Simulation summary

At the DFT-r2SCAN level, Si on Al's site in Ni2Al3 in P-3m1 (the 1a Al site) (remark: not checked against measurements) shows a formation energy relative to that of Si's most stable site (extreme Ni-rich limit, where a native defect costs no energy) of 0.00 eV, a formation energy relative to that of Si's most stable site (extreme Al-rich limit, where a native defect costs no energy) of 0.03 eV and a formation energy relative to that of Si's most stable site (chemical potentials midway between their two extremes) of 0.00 eV.
According to DFT-r2SCAN, Si_Al in tetragonal Al₃Ru₂ in I4/mmm (Al 4e site) (remark: not checked against measurements) has a formation energy relative to that of Si's most stable site (extreme Ru-rich limit, where a native defect costs no energy) of 0.00 eV, a formation energy relative to that of Si's most stable site (extreme Al-rich limit, where a native defect costs no energy) of 0.00 eV and a formation energy relative to that of Si's most stable site (chemical potentials midway between their two extremes) of 0.00 eV.